{"formula": "hydroxylated monoclinic HfO2(-111) slab carrying 2.3 terminal OH groups, 2.3 bridging OH groups and 2.3 H2O molecules per square nanometer of surface", "case": "C atom (in C4H13N2Si; bonded to 3 H and N; one of 4 alike) of the adsorbed product of the step O-H* + SiH(NMe2)3 → O-SiH(NMe2)2* + HNMe2, coverage 0.76 × 10¹⁴ cm⁻²", "xc": "PBEsol ΔSCF on r²SCAN+rVV10 geometries", "remark": "its lab check passed, but had no case like this; the product may have lower forms", "C 1s core-level binding energy (CLBE, from the surface's pre-adsorption vacuum level, aligned to one measured peak) [eV]": 290.21}
{"formula": "O out-diffusion at the Al-terminated (110) face of γ-TiAl", "case": "indices of the four-atom cell, the most weakly bound atom of an adsorbed layer of 10.2 O atoms/nm² (7 per cell), with the others left on the surface, from its most stable site up to 2.15 Å deep to that on the surface", "xc": "r²SCAN+rVV10 on rescaled rev-vdW-DF2 geometries", "remark": "not checked against measurements; the slab may have a lower magnetic state; metastable, as a structure with another adatom moved lies lower; a lower minimum on the inner side makes the barrier from there higher; the saddle leads to a state with another adatom moved", "overall energy barrier without zero-point correction [eV]": 0.72}
{"formula": "Pbcn-phase HfO2 with Y substituting 6.25% of the cations, compensated by O vacancies at 1.56% of O sites", "case": "epitaxially strained to the (111) plane of the polar phase at +3% biaxial strain, in its own lowest-energy orientation, single Hf30Y2O63 SQS", "xc": "GGA-PBEsol", "remark": "not checked against measurements", "energy relative to the polar orthorhombic Pca2_1 film [meV per formula unit]": 43.1}
{"formula": "PF3 adsorbed on Si-terminated MnP-type RhSi(011) (axes b < a < c) precovered with 12.6 Si per nm²", "case": "lateral cell area: 1.58 nm²", "xc": "r²SCAN+rVV10//rev-vdW-DF2", "remark": "the same calculation in rev-vdW-DF2 missed its lab check on clean surfaces; the search may have missed a lower arrangement of the layer", "adsorption energy E_ads (negative = bound) [eV]": -0.60, "change in E_ads with respect to the pristine surface (positive = less strongly bound) [eV]": 0.86}
{"formula": "amorphous 3:1:1 indium-gallium-zinc oxide", "case": "O atom (neighbours Zn at 1.88 Å (which has 4 O), In at 2.10 Å (5 O), In at 2.14 Å (6 O); 2.38 Å from the defect) at an O vacancy with one H 3.4 Å away (charge -1; as H on metal; the missing O was bonded to 2 In, 1 Ga and 1 Zn; the metals nearest to the vacant site are In at 1.9 Å, In at 1.9 Å, In at 2.5 Å, Zn at 2.5 Å and Ga at 3.3 Å)", "xc": "HSE06 ΔSCF on r²SCAN geometries", "remark": "not checked against measurements; a learned potential made the glass; metals trap two of the electrons, and in HSE06 such forms are almost never as stable as charge +1; without the cell's charged background, about 0.2 eV higher per unit of positive charge", "O 1s chemical shift in binding energy, referenced to the average of all O sites in the defect-free film [eV]": -1.56}
{"formula": "In-Zn-O in the amorphous phase (In:Zn at. ratio 1:1)", "case": "O atom (bonded to 1 In and 3 Zn; 2.99 Å from the defect) at interstitial H (charge -1; as a hydroxyl; nearest metals Zn at 2.4 Å, Zn at 2.5 Å, Zn at 2.8 Å, Zn at 2.8 Å and Zn at 2.8 Å)", "xc": "r²SCAN", "remark": "not checked against measurements; a learned potential made the glass; it may ionize in a larger cell; metals trap two of the electrons, and in HSE06 such forms are almost never as stable as charge +1; without the cell's charged background, about 0.2 eV higher per unit of positive charge; with the core hole its sign may differ", "initial-state contribution to the O 1s binding energy shift from the average over O atoms in the defect-free film [eV]": 0.15, "O 1s BE shift (initial state only, same atom, defective minus pristine) [eV]": 0.04}
{"formula": "In-Zn-O in the amorphous phase (In:Zn at. ratio 1:3)", "case": "O atom (of a hydroxyl; neighbours Zn at 1.91 Å (which has 4 O), In at 2.16 Å (5 O), In at 2.17 Å (6 O); H at 1.073 Å; 1.07 Å from the defect) at interstitial H (charge +1; as a hydroxyl; nearest metals Zn at 2.4 Å, Zn at 2.5 Å, In at 2.6 Å, In at 2.7 Å and In at 2.7 Å), broadening width 1 eV, energies corrected to reproduce the experimental peak in ZnO", "xc": "r²SCAN with a full core hole", "remark": "such values missed their lab check; a learned potential made the glass", "O K-edge onset energy (σ = 0.25 Mb) [eV]": 533.08, "center of mass of the O K-edge XAS spectrum between 528 and 548 eV [eV]": 539.88, "position of the 1st of 2 absorption peaks at the O K edge [eV]": 535.4, "O K-edge XAS peak position (peak 2 of 2) [eV]": 540.8}
{"formula": "AlN", "case": "Ga_Al-Ca_Al pair, charge +1, spin 1, about C1 symmetry, nucleus: N with 2 Al at 1.90 to 1.93 Å, 1 Ga at 1.95 Å and 1 Ca at 2.22 Å, with the most spin", "xc": "r²SCAN on HSE06 geometries", "remark": "in a test radical the isotropic part was over 25% off the all-electron value", "isotropic part of the nitrogen-14 hyperfine tensor [MHz]": 21.8, "nitrogen-14 anisotropic hyperfine parameter (A∥ − a)/2 [MHz]": 16.9}
{"formula": "Ru/o-Hf0.5Zr0.5O2/Ru stack in short circuit ((111)-oriented Pca2_1 film, (0001)-oriented metal)", "case": "6 cation planes thick, ordered alloy, hcp Ru strained to fit the film, abrupt single-domain model, polarization counted from cubic fluorite, with Zn in place of all the outermost cations and 1 O removed for each outermost cation at its top interface", "xc": "RPBE on r²SCAN+rVV10 geometries", "remark": "not checked against measurements; such voltages were far off in lab checks, mostly with the wrong sign", "internal bias voltage at zero displacement field (top minus bottom electron barrier height) [V]": 0.86}
{"formula": "gas-phase abstraction Ti(N(CH3)2)2Cl2 + O → Ti(CH3NCH2)(N(CH3)2)Cl2 + OH", "xc": "ωB97X-D3(BJ)", "ΔS‡ for the triplet channel referenced to the isolated reactants (T = 298 K, p = 1 bar) [J/(mol K)]": -127.8, "zero-point component of ΔH‡ for the S = 1 pathway vs. separated reactants [kJ/mol]": -13.3}
{"formula": "amorphous 5:1:6 indium-gallium-zinc oxide", "case": "metal with a share of the trapped electrons at an O vacancy (charge 0)", "xc": "r²SCAN ΔSCF", "remark": "not checked against measurements; a learned potential made the glass; some sites may ionize in a larger cell; some sites include a lasting rearrangement of the glass", "In 3d BE shift vs. the defect-free film's In mean (highest of 26 sites occupied by In) [eV]": 0.16, "1σ width of the In 3d core-level shift (CLS) distribution for the 26 sites where that species is In [eV]": 0.26, "average In 3d chemical shift for indium bonded to 3 O (14 sites, relative to the mean indium binding energy in the defect-free film) [eV]": -0.32, "average In 3d chemical shift for indium bonded to 4 O (9 sites, relative to the mean indium binding energy in the defect-free film) [eV]": -0.31, "average In 3d chemical shift for indium bonded to 5 O (3 sites, relative to the mean indium binding energy in the defect-free film) [eV]": -0.16, "avg. ΔBE(Zn 2p) (9 Zn sites, vs. mean Zn BE of the defect-free film) [eV]": 0.08}
{"formula": "a-In2O3", "case": "O atom (bonded to 4 In; 2.48 Å from the defect) at an O vacancy holding one H (charge -1; as H on metal; the missing O was bonded to 3 In; nearest metals In at 1.7 Å, In at 1.9 Å, In at 2.2 Å, In at 3.3 Å and In at 3.7 Å)", "xc": "HSE06 on r²SCAN geometries", "remark": "such values missed their lab check; a learned potential made the glass; the structure isn't a minimum in HSE06; it may ionize in a larger cell; metals trap two of the electrons, and in HSE06 such forms are almost never as stable as charge +1", "C_Q (e²qQ/h) of ¹⁷O [MHz]": 0.94}